First-principles data

an O vacancy holding one H in amorphous InGaZnO4 (cooled at 3 K/ps), Fermi level at the conduction band minimum, against ½O2 and ½H2 by DD-PBE0 (remark: a learned potential made the glass; not checked against measurements) → site-to-site standard deviation of the formation energy in charge state +1 0.43 eV
interstitial H in amorphous In-Ga-Zn oxide (In:Ga:Zn = 4:2:3), Fermi level at the conduction band minimum, against ½H2 by DD-PBE0 (remark: a learned potential made the glass; not checked against measurements) → site-to-site standard deviation of the formation energy in charge state +1 0.17 eV, formation energy standard deviation across sites (charge -1, -1 state restricted to the hydride) 0.44 eV
O vacancy holding one H in amorphous In-Zn oxide (In:Zn = 1:2), Fermi level at the conduction band minimum, against ½O2 and ½H2 by HSE06 (relaxed in HSE06) (remark: a learned potential made the glass; not checked against measurements; some of its traps are shallow in r2SCAN, and may ionise in a larger cell) → site-to-site standard deviation of the formation energy in charge state -1 0.49 eV
Cl at an interstitial site in amorphous In-Ga-Zn oxide (In:Ga:Zn = 10:1:1 at. ratio), Fermi level at the conduction band minimum, against ½Cl2 by DD-PBE0 (remark: a learned potential made the glass; not checked against measurements) → site-to-site standard deviation of the formation energy in charge state -1 0.51 eV